First-principles data

## Sc₆Zn₆SnPb₂ (space group C2/m, No. 12)
DFT (LDA) results
density of states within about 0.4 eV of the Fermi level: 0.752 states/eV per atom

## WMoRuCo₅ (space group C2, No. 5), ε_[010] = -0.8%, uniaxial
DFT-PBEsol results
density of states within about 0.4 eV of the Fermi level: 0.899 states/eV per atom
energy relative to the unstrained cell: 1.012 meV/atom
uniaxial stress, positive in tension: -3.510 GPa

## TiCu₂Al (space group Pm-3m, No. 221)
BEEF-vdW results
density of states within about 0.4 eV of the Fermi level: 0.644 states/eV per atom
spin polarisation near the Fermi level: -0.71 %
largest spin moment on one atom: 0.926 μB

## Nb₂Pt₂Se₅Te₃ (space group P3m1, No. 156)
DFT-HSE06 results
density of states within about 0.4 eV of the Fermi level: 0.333 states/eV per atom

## Ta₄V₂MnFe (space group P4/mmm, No. 123)
DFT-r2SCAN results
density of states within about 0.4 eV of the Fermi level: 0.777 states/eV per atom
spin polarisation near the Fermi level: 4.78 %
largest spin moment on one atom: 1.308 μB

## ZrSc₅Ru₈In₂ (space group P2/m, No. 10)
DFT-HSE06 results
density of states within about 0.4 eV of the Fermi level: 0.449 states/eV per atom

## Y2NiPdAs2 (space group Pmc21), +1.6% uniaxial strain along [010]
DFT (LDA) results
density of states within about 0.4 eV of the Fermi level: 0.424 states/eV per atom

## C₁₈H₈N₄Te₂ (space group C2/m, No. 12), +1% isotropic strain within the (001) plane
HSE06+D3(BJ) results
density of states within about 0.4 eV of the Fermi level: 0.067 states/eV per atom

## ordered VSe₁.₇₅S₀.₂₅ (space group P3m1, No. 156), ferromagnetic order
HSE06+D3(BJ) results
density of states within about 0.4 eV of the Fermi level: 0.293 states/eV per atom
spin polarisation near the Fermi level: 47.52 %
largest spin moment on one atom: 1.442 μB

## β-Mn-type Mo₃Al₂C, +1.5% isotropic strain within the (110) plane
DFT-r2SCAN results
density of states within about 0.4 eV of the Fermi level: 0.620 states/eV per atom
energy relative to the unstrained cell: 5.969 meV/atom
mean in-plane stress, positive in tension: 4.952 GPa

## Sc₃IrZn₂ (space group I4/mmm, No. 139)
DFT-PBEsol results
density of states within about 0.4 eV of the Fermi level: 0.598 states/eV per atom

## VMoB₂ (space group Cm, No. 8)
DFT-PBEsol results
density of states within about 0.4 eV of the Fermi level: 0.446 states/eV per atom
energy relative to the Amm2 order: 12.95 meV/atom

## Pd2B (space group I4/mcm), on the lattice of Co2B
revTPSS results
density of states within about 0.4 eV of the Fermi level: 0.317 states/eV per atom

## Rh₆MnCuGa₈ (space group I4/mmm, No. 139)
N12 results
density of states within about 0.4 eV of the Fermi level: 0.428 states/eV per atom
spin polarisation near the Fermi level: -2.68 %
largest spin moment on one atom: 2.042 μB

## Ir2AgCuAl2 (space group P4mm)
DFT (LDA) results
density of states within about 0.4 eV of the Fermi level: 0.534 states/eV per atom

## Ca₂In (space group Pnma, No. 62)
optB86b-vdW results
density of states within about 0.4 eV of the Fermi level: 0.820 states/eV per atom